PBEsol on HSE06 geometries gives Cl on C's site in 4H-SiC (P63mc) (4H polytype, charge 0, spin 1/2, on the hexagonal site of C, about Cs symmetry) a net spin on all the C atoms of 0.33 electrons, a net spin on all the Cl atoms of 0.02 electrons and a net spin on all the Si atoms of 0.65 electrons.